DFT results

compound & case & method & remark & result \\
\hline
bare W(110) & inhibitor layer of benzoic acid (bound by PhCOOH → C7H5O2* + ½ H2), 1.48 nm² cell & optB88-vdW//r2SCAN+rVV10 & r2SCAN+rVV10 missed its lab check on layers' densities and losses & saturation coverage (until sites run out or further molecules gain over 2.0 eV less than the first) 2.0 molecules per nm² \\
clean TiN (100) facet & inhibitor layer of butanoic acid (bound by nPrCOOH → C4H7O2* + ½ H2), 1.78 nm² cell & optB88-vdW//r2SCAN+rVV10 & r2SCAN+rVV10 missed its lab check on layers' densities and losses; its electronic state is in doubt & saturation coverage (until sites run out or further molecules gain over 1.6 eV less than the first) 5.6 molecules per nm² \\
bare Mo(110) & inhibitor layer of FC6H4NH2 (bound by FC6H4NH2 → C6H5NF* + ½ H2), 1.54 nm² cell & optB88-vdW//r2SCAN+rVV10 & r2SCAN+rVV10 missed its lab check on layers' densities and losses; the full layer is bonded otherwise than a lone molecule & saturation coverage (until sites run out or further molecules gain over 2.0 eV less than the first) 2.6 molecules per nm² \\
amorphous Si3N4 with 4.3 NH2 and 4.3 NH per nm² & inhibitor layer of pyrrole (bound by pyrrole → C4H4N* + H*, opening a bond of the surface), 1.16 nm² cell & rev-vdW-DF2//r2SCAN+rVV10 & r2SCAN+rVV10 missed its lab check on layers' densities and losses; one more molecule would fit; one patch of a glass that a learned potential made; sensitive to the site; the slab has a lower form; this layer may not form & saturation coverage (until sites run out or further molecules gain over 1.4 eV less than the first) 1.7 molecules per nm² \\